Task: estimate the ωB97X-D3(BJ) result for gaseous RuH(CO)4⁻ (singlet, anion of: tetracarbonylhydridoruthenium).
Answer: largest C-Ru-H angle 180 degrees